DFT results

With HSE, we obtain for Al replacing Mg in Mg2Si2AsP3 (C2) a transition level ε(0/+) measured from the VBM of 1.89 eV and a transition level ε(0/+) measured down from the CBM of 0.04 eV.